r²SCAN on HSE06 geometries run on wurtzite ZnO, zinc vacancy paired with gallium incorporated on the zinc sublattice, charge +1, spin 1, about Cs symmetry, nucleus: Zn with 4 O at 1.94 to 2.00 Å, 2.0 Å from the atom with the most spin, mean of 2 alike, the lower in isotropic coupling's size of 2 such finished: quadrupole coupling constant of ⁶⁷Zn = 13.6 MHz, Voronoi atomic spin population ρ = 0.012 electrons